According to PBEsol ΔSCF on r²SCAN+rVV10 geometries, a Ti atom (bonded to 4 F, and to O of the surface) of intact adsorbed TiF4 on α-cristobalite SiO2(101) with OSiMe3 and OH coverages of 2.4 and 2.4 nm⁻² (0.61 nm⁻² coverage) (remark: not checked against measurements; one of several forms of this termination; less sure, as electrons probably drifted into a level that the hole pulls down; less sure for a transition metal in a compound) has a Ti 2p3/2 XPS peak shift in binding energy, referenced to Ti with 4 bonded F neighbours in TiF4 vapour of -2.76 eV.
At the DD-PBE0 on HSE06 geometries level, a Cd-on-In substitution in bixbyite In2O3 (charge 0, spin 1/2, on the In site with 6 O at a mean 2.19 Å, about C2 symmetry, nucleus: In with 6 O at 2.17 to 2.19 Å, 2.19 Å from the atom with the most spin, mean of 2 alike) shows a quadrupolar coupling constant C_Q of ¹¹⁵In of 157 MHz and an integrated spin magnetization in the atom's Voronoi volume of -0.002 electrons.
According to rev-vdW-DF2, the reaction HCOOH* → CHOH* + O* on Ru(10-15) precovered with 8.9 O per nm² (1.35 nm² cell) (remark: not checked against measurements; the layer rearranges into a higher form than its reference, and a lower one may exist; the search may have missed a lower arrangement of the layer) has a reaction energy with each species adsorbed separately of 0.83 eV.
At the HSE06 level, interstitial H adjacent to a Ta-on-Hf substitution in monoclinic HfO2 [P21/c, monoclinic] (charge +1, spin 1/2, about C1 symmetry, nucleus: O with 1 Ta at 2.15 Å and 3 Hf at 2.16 to 2.25 Å, 2.15 Å from the atom with the most spin) (remark: this charge is never the stable one) shows an a_iso(¹⁷O) of -1.06 MHz, a ¹⁷O anisotropic hfi parameter (A∥ − a)/2 of -3.22 MHz, a ¹⁷O quadrupolar coupling constant C_Q of 0.96 MHz, a η of 0.58, an integrated spin magnetization in the atom's Voronoi volume of 0.028 electrons and a local p-channel spin population (PAW-sphere projection) of 0.005 electrons.
According to r²SCAN on HSE06 geometries, an Al-site vacancy adjacent to a Hf-on-Al substitution in sapphire (Al2O3) (charge +2, spin 2, about C1 symmetry, nucleus: O with 3 Al at 1.88 to 1.97 Å, with the most spin) (remark: the ground state is unsure; in a test radical the isotropic part was over 25% off the all-electron value) has an a_iso(¹⁷O) of -24.4 MHz and a ¹⁷O anisotropic hfi parameter (A∥ − a)/2 of -28.5 MHz.
At the r²SCAN+rVV10 level, a Cl atom (bonded to Ta) of intact adsorbed TaCl5 on monoclinic ZrO2(-111) hydroxylated to 4.5 bridged OH groups/nm² (0.75 nm⁻² coverage) (remark: a bond of the surface opens) shows a d(Cl–Ta) of 2.35 Å and a height above the topmost non-hydrogen atom of the adsorbate-free surface of 4.0 Å.
According to rev-vdW-DF2, an ordered monolayer of the carboxylic acid C7H6O2 (R-COOH → RCOO* + H*, R = phenyl, H* on a surface anion) on bare rutile TiO2(110) (3.49 molecules per nm², 2 per cell) (remark: this kind of calculation missed its lab check; sensitive to the slab's thickness; such changes were mostly too negative) has a work function change upon coating (vacuum level shift, no band bending) of -1.69 eV.
According to harmonic transition-state theory on optB88-vdW//rev-vdW-DF2, the surface reaction N(CH3)3* → CH3N(CH2)CH3* + H* over θ-CuAl2(101) (Al/Cu termination) (remark: the same calculation in rev-vdW-DF2 missed its lab check on barriers) has a base-10 logarithm of the forward reaction rate constant in s⁻¹ at 200 °C of -3.4, a base-10 logarithm of the forward reaction rate constant in s⁻¹ at 300 °C of -0.6, a base-10 logarithm of the forward reaction rate constant in s⁻¹ at 400 °C of 1.4, a log10 of the reverse rate constant in s⁻¹ at 300 °C, per site at unit coverages of 2.2 and a log10 of the reaction probability per gas-surface collision at 300 °C of -8.2.
According to r²SCAN with a full core hole, an O atom (neighbours Ga at 1.84 Å (which has 4 O), Zn at 1.91 Å (4 O), Zn at 1.93 Å (4 O)) in a-In–Ga–Zn–O with cation ratio In:Ga:Zn = 1:1:2 (pristine structure from quench run 5, 1 eV line broadening, absolute energy scale set by the measured peak of ZnO) (remark: not checked against measurements; a learned potential made the glass) has an O K-edge XANES peak cross-section (only peak) of 1.02 Mb.
According to HSE06 on r²SCAN geometries, an O atom (bonded to 1 In and 1 Ga; 2.41 Å from the defect) at interstitial H (charge +1; as a hydroxyl; nearest metals In at 2.5 Å, Ga at 2.6 Å, In at 2.7 Å, In at 2.7 Å and In at 2.7 Å) in a-In–Ga–Zn–O with cation ratio In:Ga:Zn = 3:1:1 (remark: such values missed their lab check; a learned potential made the glass) has a ¹⁷O quadrupolar coupling constant C_Q of 4.96 MHz.
At the optB86b-vdW level, a 4-layer stack of BN in Ab Bc Ca Bc stacking (bottom-up stacking notation, uppercase anions) (remark: not checked against measurements; this method probably binds layers somewhat too strongly) shows a layer-layer binding energy per vdW interface of 25.32 meV Å⁻².
At the HSE06 + a hydrogenic model with r²SCAN's band mass level, a Mg-on-Ga substitution in ordered Ga0.75Al0.25P [P-43m, cubic] (ordered alloy) (remark: not checked against measurements) shows an ε(0/-1) − E_v of 0.08 eV and an E_c − ε(0/-1) of 2.21 eV.
According to r²SCAN ΔSCF on r²SCAN+rVV10 geometries, a surface Al atom (bonded to F and 2 N, and to F of the adsorbate; 1.8 Å below the adsorbate-free surface's top heavy atom) beside reacted CF2 (split into C (on Al and N) and 2 × F (on Al)) on AlN(0001) surface with three F atoms per four surface Al atoms (1.00 nm⁻² coverage) (remark: its lab check passed, but had no case like this; the slab has an unscreened polarization field; the slab's own field lowers the top's lines by roughly 0.55 eV against the substrate's; its calibration, in a metal, may not carry over; other products may be lower) has an Al 2p3/2 BE (vs. E_vac of the adsorbate-free surface, one-point calibration to experiment) of 80.81 eV.
At the RPBE ΔSCF on r²SCAN+rVV10 geometries level, a surface Ti atom (bonded to 3 N, and to O of the adsorbate; 0.7 Å above the adsorbate-free surface's top heavy atom) beside intact adsorbed OH on TiN(111), with a full layer of NH in the places of the next N (coverage 1.08 per nm²) (remark: its lab check passed, but had no case like this; an idealized termination; a bond of the surface opens) shows a ΔE_B(Ti 2p3/2) relative to the substrate line of 0.92 eV.
At the LAK on r²SCAN geometries level, a Ga atom (bonded to 5 O; 3.71 Å from the defect) at an O vacancy (charge +2; the missing O was bonded to 2 In and 2 Ga; nearest metals In at 2.0 Å, Ga at 2.3 Å, Ga at 2.4 Å, In at 2.5 Å and In at 3.5 Å) in amorphous ternary oxide containing indium and gallium in a mole ratio of 1 to 2 (remark: such values missed their lab check; a learned potential made the glass) shows a nuclear quadrupole coupling constant C_Q of ⁷¹Ga of -11.8 MHz.
At the RPBE level, W substituting for Si at the coincidence interface of C54 TiSi2(001) with Ru(0001) (one solute atom per 0.79 nm², matched at 1:3 surface cells, rotated by 29.9°, Ru strained by 2% and 1.4%, with a the shortest axis and c the longest) (remark: not checked against measurements; an idealized interface, with no sites tried inside the Ru) shows a minimum segregation energy over all sites, relative to a substitutional site in bulk TiSi2 (negative if bound) of -0.66 eV.